Computed values

polar orthorhombic (Pca21) ZrO2 with Ti on 6.25% of the cation sites, stress-free, one quasi-random Zr30Ti2O64 cell, single domain, axis 1 the long one and 3 along the polarization as counted from fluorite; PBEsol (remark: not checked against measurements); elastic constant C11 318 GPa; elastic constant C22 359 GPa; elastic constant C33 352 GPa; elastic constant C23 112 GPa; elastic constant C13 86 GPa; elastic constant C12 118 GPa